According to WC, Co3GeSi in Cmcm, No. 63 (spins alternating (100) planes) has a computed band gap of 0.00 eV.

According to hybrid DFT (HSE06), CaFeIrGe2 in C2 has a computed band gap of 0.00 eV.

According to DFT (LDA), HfZrAl in P6_3/mmc, No. 194 has a computed band gap of 0.00 eV.

Experimentally, GeSe2 (amorphous, glass) has an optical gap of 2.24 eV (approximate). According to DFT (LDA), germanium(IV) selenide (GeSe2) in Pbcn, No. 60 has a computed band gap of 0.00 eV.